Compound	Symmetry	Functional	Result
Tl2CuMnCl6	I4/m	r²SCAN+U	density of states effective mass for electrons 2.9 m₀; effective density of states in the conduction band at 300 K 1.2e+20 cm⁻³; gap to the next-higher conduction band in the same spin channel 3.71 eV; ΔE from CBM to opposite-spin CBM 3.08 eV; effective hole mass 0.89 m₀; DOS effective mass m*_DOS (holes) 1.0 m₀
IrPdAl2	Fm-3m	r2SCAN	volume 13.9 Å³ per atom
C7H13NO2S2	P21	r²SCAN+rVV10	hole effective mass along the a axis 2.7 m₀; effective hole mass parallel to b 3.0 m₀
Zr2Pd9Ag	P4/mmm	r2SCAN	mean Bader charge on zirconium atoms 1.82 e; mean Bader charge on palladium atoms -0.42 e; mean Bader charge on silver atoms 0.10 e
Li3Mg2PaSe6	C2/m	r²SCAN shifted to the HSE06 gap	long-wavelength refractive index 2.45; high-frequency dielectric constant 6.02; index of refraction n for 589 nm light 2.63; Δn (long-wavelength limit) 0.069; birefringence at 589 nm 0.095; Abbe no. 9.3
La2Pt7	R-3m	r2SCAN	volume 19.1 Å³ per atom
LiCaUBr6	P-31c	r²SCAN+U	magnetisation μ0M 0.12 T
SmCo3B2	P6/mmm	r2SCAN	incompressibility 201 GPa